[PBEsol on rescaled r2SCAN geometries] additional C atom in a-Ta50Si20N30, in one cell, at the highest saddle of the easiest endless path, with nearby atoms Si 1.91, Ta 2.11, Ta 2.15, Ta 2.33, Ta 2.53 Å away, without zero-point energy (remark: not checked against measurements; a cell of the glass isn't fully settled; the settled glass's own saddles weren't calculated, which makes the barrier unsure; for H in metallic glasses such barriers are mostly above the measured ones; a learned potential made the glass): EP per atom, from diamond = 2.19 eV